With the study of a defect (r2SCAN+rVV10, along one configuration coordinate), we obtain for Cu replacing Cd (Cu_Cd) in Mg2Cd2TeSe3 (C2, no. 5) a defect luminescence FWHM at 300 K of 0.25 eV and a Huang–Rhys parameter S of the defect center of 7.6.

With optB86b-vdW, we obtain for PbGeSe2 (Pmc21, no. 26) a theoretical density of 6.67 g/cm^3 and an energy relative to the most stable decomposition products of 38 meV atom⁻¹.

With r2SCAN meta-GGA, we obtain for Ta5W4 (I4/mmm) an average volume per atom of 17 A^3/atom.

Calculations on HoIrSi (Pnma, no. 62) with r2SCAN meta-GGA yield an E_form of -1.2 eV atom⁻¹.

With r2SCAN+U, we obtain for Rb2MnV2O7 (P42/mnm, no. 136) a K_0 of 37 GPa.

With r2SCAN meta-GGA, we obtain for Y2Si3O3N4 (P21, no. 4) a theoretical density of 4.28 g/cm^3, an energy relative to the most stable decomposition products of 1 meV atom⁻¹ and a cohesion energy of 6.52 eV atom⁻¹.

Calculations on Cu8In7GaSe8S8 (C2) with r2SCANh yield a calculated bandgap energy of 1.0 eV.

With r2SCAN meta-GGA, we obtain for Nb2CH2 (P-3m1, no. 164) a theoretical density of 7.14 g/cm^3, an energy relative to the most stable decomposition products of -10 meV atom⁻¹, a cohesion energy of 5.51 eV atom⁻¹ and a DOS at the Fermi level of 0.36 per eV per atom.